Calculated properties

Task: estimate the DFT (r2SCAN) result for Mn<sub>2</sub>HfN<sub>3</sub> (C2/m, No. 12).
Answer: formation enthalpy -1.01 eV per atom

Q: What does DFT (r2SCAN) give for Zr36Ni11PbN12 (Pmm2, #25)?
A: The formation enthalpy is -1.03 eV per atom.

Task: estimate the DFT (r2SCAN) result for SrRuSi (P213).
Answer: formation enthalpy -0.38 eV per atom

Task: estimate the DFT (r2SCAN) result for HfTi<sub>5</sub>N<sub>6</sub> (C2/m, No. 12).
Answer: formation enthalpy -1.92 eV per atom

Task: estimate the r²SCAN+rVV10 result for Mg11Al2O2(NH)2(CN2)9Cl2 (P-3m1).
Answer: formation enthalpy -1.03 eV per atom

Task: estimate the DFT (PBEsol) result for LuTi<sub>30</sub>C<sub>31</sub> (R-3, No. 148).
Answer: formation enthalpy -0.88 eV per atom

Q: What does r²SCAN+rVV10 give for RuO2 (Pnma)?
A: The formation enthalpy is -1.11 eV per atom.
Measurements on RuO2 (tetragonal, P42/mnm) find a formation enthalpy of -305 kJ/mol (298 K).

Q: What does DFT (r2SCAN) give for KSc9Zr4O2 (P-6m2)?
A: The formation enthalpy is -0.72 eV per atom.

Task: estimate the DFT (r2SCAN) result for Zr10Pb3B14Bi (P3m1).
Answer: formation enthalpy -0.84 eV per atom

Task: estimate the r²SCAN+rVV10 result for La<sub>3</sub>MgN (Pm-3m, No. 221).
Answer: formation enthalpy -0.73 eV per atom

Task: estimate the DFT (r2SCAN) result for TaNiP (Pnma, No. 62).
Answer: formation enthalpy -0.80 eV per atom

Q: What does r²SCAN+U give for MnVO<sub>4</sub> (Cmcm, No. 63)?
A: The formation enthalpy is -2.18 eV per atom.

Task: estimate the hybrid DFT (HSE06) result for Cu<sub>3</sub>Hg<sub>2</sub>Be<sub>2</sub>In<sub>2</sub>AlTe<sub>10</sub> (C2, No. 5).
Answer: formation enthalpy -0.42 eV per atom

Q: What does DFT (r2SCAN) give for Mo<sub>2</sub>C (Pnnm, No. 58)?
A: The formation enthalpy is -0.13 eV per atom.
When Mo2C (β, hexagonal, P63/mmc) is measured, the formation enthalpy is -46 kJ/mol (298 K).

Task: estimate the DFT (r2SCAN) result for RuGe<sub>2</sub> (C2/m, No. 12).
Answer: formation enthalpy -0.23 eV per atom

Task: estimate the DFT (r2SCAN) result for RePt<sub>3</sub> (R-3m, No. 166).
Answer: formation enthalpy -0.08 eV per atom

Task: estimate the hybrid DFT (HSE06) result for cubic LaAlO<sub>3</sub>.
Answer: formation enthalpy -3.44 eV per atom
In experiments on La2Al2O6 (R-3c), the formation enthalpy is -3588 kJ/mol, or -3.7185 eV/atom (298 K).

Task: estimate the DFT (r2SCAN) result for TiSn<sub>7</sub>O<sub>16</sub> (Immm, No. 71).
Answer: formation enthalpy -2.04 eV per atom

Q: What does OFR2 give for W<sub>2</sub>Au (Cmme, No. 67)?
A: The formation enthalpy is 0.17 eV per atom.

Task: estimate the hybrid DFT (HSE06) result for OsW<sub>7</sub>O<sub>24</sub> (P1, No. 1).
Answer: formation enthalpy -1.94 eV per atom

Q: What does DFT (r2SCAN) give for FeNi<sub>2</sub>Pt<sub>3</sub> (Cmmm, No. 65)?
A: The formation enthalpy is -0.25 eV per atom.

Q: What does r²SCAN+rVV10 give for SiI<sub>2</sub> (P6<sub>3</sub>/m, No. 176)?
A: The formation enthalpy is -0.27 eV per atom.

Q: What does r²SCAN+rVV10 give for Ge<sub>3</sub>Si<sub>37</sub>C<sub>40</sub> (Cm, No. 8)?
A: The formation enthalpy is -0.27 eV per atom.

Q: What does r²SCAN+rVV10 give for Ba2AgIn7 (P-4m2)?
A: The formation enthalpy is -0.48 eV per atom.